Calculated properties

## InGaZnO4 (amorphous, quench rate = 270 K/ps), Ga atom (bonded to 4 O; 2.51 Å from the defect) at an O vacancy (charge +2; the missing O was bonded to 1 In, 1 Ga and 1 Zn; nearest metals In at 1.9 Å, Zn at 2.0 Å, Ga at 2.5 Å, Ga at 3.1 Å and Ga at 3.3 Å)
LAK on r²SCAN geometries results
remark: such values missed their lab check; a learned potential made the glass
⁷¹Ga NMR quadrupolar coupling parameter C_Q: 20.8 MHz

## Ga2O3 (amorphous), Ga atom (bonded to 4 O; 2.96 Å from the defect) at an O vacancy (charge +2; the missing O was bonded to 2 Ga; nearest metals Ga at 2.4 Å, Ga at 2.7 Å, Ga at 3.0 Å, Ga at 3.3 Å and Ga at 3.5 Å)
r²SCAN results
remark: such values missed their lab check; a learned potential made the glass
⁷¹Ga NMR quadrupolar coupling parameter C_Q: -22.8 MHz
ηQ: 0.47

## amorphous In-Ga-Zn oxide (In:Ga:Zn = 1:1:4), Ga atom (bonded to 4 O; 3.73 Å from the defect) at an O vacancy (charge +2; the missing O was bonded to 1 In, 1 Ga and 2 Zn; nearest metals Ga at 2.0 Å, Zn at 2.1 Å, Zn at 2.6 Å, In at 2.7 Å and Zn at 3.2 Å)
r²SCAN results
remark: such values missed their lab check; a learned potential made the glass; includes a lasting rearrangement of the glass
⁷¹Ga NMR quadrupolar coupling parameter C_Q: 9.3 MHz
ηQ: 0.44